At the r²SCAN on r²SCAN+rVV10 geometries level, an O atom (in ClMoO2; bonded to Mo, and to Si and Ti of the surface) of reacted MoO2Cl2 (split into ClMoO2 (on Si and Ti) and Cl (on Ti)) on clean (001) face of TiSi2 in the C54 structure (coverage 0.64 per nm²) (remark: the thin slab distorts; the surface is metastable, as it has a lower form; other products may be lower) shows a net Bader charge of the oxygen atom in the ground state of -1.31 e, a Bader atomic charge q(O) in the core-hole final state, hole charge counted of -0.86 e and a change in adsorbate Bader electron population from the ground state to the core-hole state (overestimates electron transfer) of 0.69.

At the RPBE//rev-vdW-DF2 level, adsorbed layer of F atoms on Si-terminated tetragonal WSi2(112) (1.24 nm² cell) (remark: not checked against measurements; the surface itself rearranges) shows an average formation energy per adsorbate with respect to F2 gas, 7.2 adsorbates/nm² of -3.87 eV, an average formation energy per adsorbate with respect to F2 gas, 9.6 adsorbates/nm² of -3.72 eV, an average formation energy per adsorbate with respect to F2 gas, 12.1 adsorbates/nm² of -3.61 eV, an average formation energy per adsorbate with respect to F2 gas, 14.5 adsorbates/nm² of -3.51 eV and an average formation energy per adsorbate with respect to F2 gas, 16.9 adsorbates/nm² of -3.45 eV.

According to HSE06 ΔSCF, a Si atom (bonded to 1 O at 1.65 Å, 1 Cl at 2.08 Å and 2 Si at 2.29 to 2.31 Å; bonded to the added Cl; 0.8 Å into the Si from the Si/SiO2 interface at the channel's upper face) at a Si dangling bond (backed by two Si and one O) with added Cl (charge 0; 0.2 Å into the Si from the Si/SiO2 interface at the channel's upper face) in a stack of HfO2/SiO2 on Si(001) (remark: atoms' shifts narrowly missed their lab check; one small model of the interface; the frozen core made Si's shifts 12% too large in test molecules) has a Si 2p CLS vs. the same atom with the defect absent of 0.74 eV.

At the RPBE//rev-vdW-DF2 level, Mo/N-terminated β-Mo2N(001) with adsorbed MoNCl3 (remark: the same calculation in rev-vdW-DF2 missed its lab check) shows a reaction energy to form it from solid molybdenum and gaseous HCl, NH3 and H2 of -3.40 eV.

According to transition-state theory on optB88-vdW//r²SCAN+rVV10, the reaction O-H* + MoCl5 → O-MoCl4* + HCl at a full inhibitor layer of pinacolborane (bound by HBpin + H* → BC6H12O2* + H2; 2.8 per nm²), less one molecule per cell, on amorphous SiO2 with 4.1 OH/nm² (1.45 nm² cell, gas at 10 Pa) (remark: not checked against measurements; one patch of a glass that a learned potential made; the slab has a lower form; with estimated vibrations) has an Ea(from adsorbed state, 400 °C) in the Arrhenius rate law of 1.02 eV, a log10 of the first-order rate constant for reaction of the adsorbed species, in s⁻¹, at 400 °C of 4.5, a base-10 logarithm of the reverse rate coefficient in s⁻¹ at 400 °C of 8.4, an EA (Arrhenius) for volatile product desorption at 400 °C of 0.34 eV, a log10 k_des (k_des in s⁻¹) for the gaseous product at 400 °C of 11.7 and a base-10 logarithm of the reactive sticking coefficient, 400 °C of -5.8.

According to r²SCAN+rVV10, the reaction P=O + H2O → P(OH)-OH of one molecule with one P=O bond in phosphosilicate glass with one P to eight Si (modelled as Si32P4O74) (at one 1.45 Å bond picked for a low transition state and for a low product, with the attacked P bonded to 4 O, and the double bond's O to 1 P) (remark: this method missed its lab check on reaction energies; the glass is a bond-switching model) has a reaction free energy ΔG (T = 25 °C, p = 1 bar for each gas) of 0.44 eV, a reaction free energy ΔG (T = 400 °C, p = 1 bar for each gas) of 1.09 eV and a reaction free energy ΔG (T = 900 °C, p = 1 bar for each gas) of 1.91 eV.

According to transition-state theory on HSE06-D3(BJ)//r²SCAN+rVV10, the ligand transfer F* + Si(CH3)4 → CH3* + SiF(CH3)3, which hands CH3 to the added Hf atom (originally bonded to 6 F) on HfF4(100) with one added HfF4 unit (1.52 nm² cell) (remark: r2SCAN+rVV10 missed its lab check on barriers) has a log10 k_ads→TS (s⁻¹) at 150 °C, adsorbed state as reactant of -6.2, a log10 k_ads→TS (s⁻¹) at 250 °C, adsorbed state as reactant of -2.7 and a log10 k_ads→TS (s⁻¹) at 350 °C, adsorbed state as reactant of -0.3.

According to optB88-vdW on rev-vdW-DF2 geometries, an ordered monolayer of the alkene C12H7F17 (Ge-H* + R-CH=CH2 → Ge-CH2CH2R*, R = 1H,1H,2H,2H-perfluorodecyl) on Ge(100)-(2×1):H with one H per dimer Ge (3.13 molecules per nm², 2 per cell) (remark: this kind of calculation missed its lab check; such changes were mostly too negative) has a ΔWF upon coating (vacuum-level offset, band bending not included) of 0.49 eV.

At the RPBE//rev-vdW-DF2 level, Ti(N(CH3)2)2Cl2* + AlH(CH3)2* → Ti(N(CH3)2)2Cl* + AlH(CH3)2Cl* on the Al-terminated γ-TiAl(110) surface (remark: the saddle is only one stage's, and another may be higher; DFT didn't follow the whole path) shows an ETS − EIS, with the reactants adsorbed separately as the initial state of 0.74 eV.

At the transition-state theory on rev-vdW-DF2//r²SCAN+rVV10 level, the reaction GaCl3(g) + H* → GaCl2* + HCl(g) (exchange with a surface group; the two bonds swap partners) at a surface Si atom on H-covered Si(001)-2×1 (2.36 nm² cell) (remark: not checked against measurements) shows a log10 k_ads→TS (k in s⁻¹) at 800 °C of 8.1 and a log10 k_ads→TS (k in s⁻¹) at 1000 °C of 8.9.

At the HISS level, an Au(In) center in InP (net spin 2 μB at charge 0 and 1 μB at charge -1) (remark: the spin is unsure; such values missed their lab check) shows a Franck–Condon relaxation energy in charge state 0 after a vertical transition from charge state -1 of 0.17 eV, a Huang–Rhys factor S for relaxation in charge state 0 from the geometry of charge state -1 of 13, an effective vibrational quantum ħΩ at charge 0 along the generalized coordinate Q between charge states 0 and -1 of 11 meV, a Franck–Condon relaxation energy in charge state -1 after a vertical transition from charge state 0 of 0.17 eV, a Huang–Rhys factor S for relaxation in charge state -1 from the geometry of charge state 0 of 13 and an effective vibrational quantum ħΩ at charge -1 along the generalized coordinate Q between charge states 0 and -1 of 12 meV.

At the transition-state theory on r²SCAN+rVV10 level, the etch step (*N)2(*NH)Si(NH2) + HF(g) → (*N)2SiF(NH2)···*NH2 (HF adding across the Si-N back bond (to *NH)) on NH2/NH-terminated a-Si3N4 (4.3 NH2 nm⁻², 4.3 NH nm⁻²) (at the Si that starts bonded to N at 1.71, N at 1.71, N at 1.81 and N at 1.85 Å, 1.16 nm² cell) (remark: this method missed its lab check on barriers; a lower path may exist; its edge-sharing tetrahedra may be unusually reactive; one patch of a glass that a learned potential made; one site of one small amorphous model; the surface is metastable, as it has a lower form) shows a log10 of the reaction rate per free site in s⁻¹ from the gas phase at 1 Torr and 250 °C of -5.7, a log10 of the reaction rate per free site in s⁻¹ from the gas phase at 1 Torr and 600 °C of -2.6, a log10 of the elementary-step rate constant in s⁻¹ from the adsorbed state at T = 25 °C of -17.3, a log10 of the elementary-step rate constant in s⁻¹ from the adsorbed state at T = 250 °C of -4.7 and a log10 of the elementary-step rate constant in s⁻¹ from the adsorbed state at T = 600 °C of 2.0.

At the LDA level, Pca21-phase Hf0.5Zr0.5O2 doped with 6.25% La and 3.12% Ge (cation-site basis) and containing 1.56% compensating O vacancies (O-site basis) (stress-free, one quasi-random Zr15Hf14La2GeO63 cell, uniform polarization reversal through the tetragonal structure) (remark: the same calculation in r2SCAN+rVV10 missed its lab check; includes an atom's hop to another site; real films switch at far lower fields) shows an Ec,int from the path's maximum slope, forward direction of 15.5 MV/cm and a backward intrinsic coercive field (maximum-slope estimate from the switching path) of 7.9 MV/cm.

According to rev-vdW-DF2//r²SCAN+rVV10, the reaction [C5H6O2]H* + Ru(dmpd)2 → [C5H6O2]Ru(dmpd)* + Hdmpd (Ru(dmpd)2 = bis(2,4-dimethylpentadienyl)ruthenium) at a full inhibitor layer of acetylacetone (enol) (bound by Hacac → C5H7O2* + ½ H2; 2.5 per nm²), less one molecule per cell, on clean Ru(0001) surface (1.57 nm² cell) (remark: not checked against measurements; from a constrained structure, not a true saddle) has a ΔETS (vs. separated reactants) of 0.86 eV and an activation barrier from the adsorbed state of 1.75 eV.

According to r²SCAN+rVV10, rutile TiO2 with 1 Gd for Ti and 1 Ta for Ti in 8 formula units (lowest arrangement found, stress-free, space group P1, the ideal rutile cell's axes a ≤ b) (remark: not checked against measurements; undoped rutile TiO2 comes out much too soft; includes local shifts around the defects) has a mean Ti polar displacement ⟨ua⟩ of 0.058 Å, an average polar displacement of Ti along b of 0.016 Å and a mean Ti polar displacement along the c axis of 0.014 Å.

According to HSE06-D3(BJ)//r²SCAN+rVV10, the reaction Hf(OiPr)4 → Hf(OiPr)3* + OiPr* (Hf(OiPr)4 = tetraisopropoxohafnium) on (0001) surface of wurtzite CoO bearing 5.7 bridging OH groups per square nanometre, representing cobalt native oxide (1.40 nm² cell) (remark: r2SCAN+rVV10 missed its lab check on barriers; includes a rearrangement of the surface; the saddle may be that of another motion) has an activation barrier from the adsorbed state of 1.08 eV.